First-principles data

Within r2SCAN+rVV10, Hf–Si–O–N glass (32.5 at.% Hf, 3.2 at.% Si, 50.2 at.% O and 14.1 at.% N) (remark: a learned potential made the glass; this method failed its lab check; its conductivities tend to be low) is found to have an Allen–Feldman thermal conductivity κ<sub>AF</sub> at T = 600 K of 0.913 W/mK.
a-Ta0.73Ti0.27O2.365 was studied in r2SCAN+rVV10 (remark: a learned potential made the glass; this method failed its lab check; its conductivities tend to be low), where its Allen–Feldman thermal conductivity κ<sub>AF</sub> at T = 100 K equals 0.383 W/mK, its Allen–Feldman thermal conductivity κ<sub>AF</sub> at T = 150 K equals 0.526 W/mK, its Allen–Feldman thermal conductivity κ<sub>AF</sub> at T = 200 K equals 0.629 W/mK, its Allen–Feldman thermal conductivity κ<sub>AF</sub> at T = 250 K equals 0.705 W/mK, its Allen–Feldman thermal conductivity κ<sub>AF</sub> at T = 400 K equals 0.838 W/mK and its Allen–Feldman thermal conductivity κ<sub>AF</sub> at T = 500 K equals 0.882 W/mK.
Hf–Si–Sc–O–N glass (22.8 at.% Hf, 10.1 at.% Si, 5.8 at.% Sc, 34.9 at.% O and 26.4 at.% N) was studied in r2SCAN+rVV10 (remark: a learned potential made the glass), where its dens. equals 7.378 g/cm^3, its Young's modulus E equals 150.812 GPa, its mean number of nearest neighbours around a cation equals 5.394, its average nearest-neighbor bond length equals 2.049 Å and its E<sub>form</sub> equals -2.653 eV atom⁻¹.
Within r2SCAN, amorphous Fe59Co21Zr13Ga7 (remark: a learned potential made the glass) is found to have a mass density ρ<sub>m</sub> of 7.73 g/cm^3.
Si–Ca–O–N glass (39.4 at.% Si, 2.5 at.% Ca, 11.6 at.% O and 46.5 at.% N) was studied in r2SCAN+rVV10 (remark: a learned potential made the glass; this method failed its lab check; its conductivities tend to be low), where its Allen–Feldman thermal conductivity κ<sub>AF</sub> at T = 600 K equals 1.64 W/mK.
GeTeSe<sub>8</sub> glass was studied in r2SCAN+rVV10 (remark: a learned potential made the glass; its conductivities tend to be high), where its Cahill-Pohl lower limit to the thermal conductivity at 300 K equals 0.22 W/mK, its glass-limit thermal conductivity from Cahill's formula for T ≫ Θ<sub>D</sub> equals 0.22 W/mK, its longitudinal acoustic velocity equals 1.96 km s⁻¹ and its shear wave speed equals 1.03 km s⁻¹.
An interstitial Cl atom in Si<sub>2</sub>N<sub>2</sub>O glass (site average) was studied in HSE06 (remark: this method missed its lab check in oxides; a learned potential made the glass), where its vertical charge transition level above the VBM, charge +1 to 0 equals 3.87 eV, its vertical charge transition level below the CBM, charge +1 to 0 equals 0.81 eV, its vertical charge transition level above the VBM, charge 0 to -1 equals 2.51 eV and its vertical charge transition level below the CBM, charge 0 to -1 equals 2.18 eV.
Within HSE06, an interstitial C atom in LaAlO<sub>3</sub> glass (remark: this method failed its lab check; a learned potential made the glass) is found to have a σ[ε(+2/-1)] over sites, level referenced to the VBM of 0.19 eV, a σ[ε(-1/-4)] over sites, level referenced to the VBM of 0.23 eV and a σ[ε(+2/-4)] over sites, level referenced to the VBM of 0.09 eV.